First-principles data

At the DFT-PBE level, GaIn₂ScO₆(112̄0) surface (P6̄m2) (5.1-Å-thick slab) shows a mean nearest-neighbor separation of 1.977 Å, a film thickness t from the outermost nuclear positions of 3.660 Å and a minimum nearest-neighbour distance of 1.857 Å.
At the DFT-PBE level, TiZr₂GeO₈ (Pmmm) shows a max. Γ phonon freq. (computed cell) of 773.1 cm-1.
At the HSEsol level, an ultrathin sheet of Sb₂Se₂Te (R3̄m) (3L) shows an ionization potential (IP) of 5.34 eV.
According to DFT-PBE, NiRu(110) surface (P4/mmm) (5.5-Å-thick slab) has a γ_surf of 2.52 J m⁻².
According to SevenNet-l3i5 (machine-learned potential), vanadium on the Mo site in CrMoC₂ (P6₃/mmc) (1/8 substitution) has a ΔE_sub of -1.30 eV.
At the DFT-r2SCAN level, PtPdSe₂S₂ (P1̄) shows a hole effective mass (harmonic mean over directions) of 0.707 mₑ.
Experiment gives ZrO2 (tetragonal, P42/nmc) a mean surface energy of 0.9 J/m² (powder, nanostructure, surface enthalpy, nanocrystalline, area from XRD crystallite size, oxide melt solution calorimetry). At the DFT-PBEsol level, the (100) facet of zirconium(IV) oxide (ZrO₂) (P4₂/nmc) (3.6-Å-thick slab) (remark: doubtful: it includes the strain energy of another functional's geometry) shows a γ_surf of 0.94 J m⁻².
According to HSE06@PBE, AlGaBAs₃(112̄0) surface (P3m1) (9.6-Å-thick slab) has a calculated min. direct gap of 1.503 eV.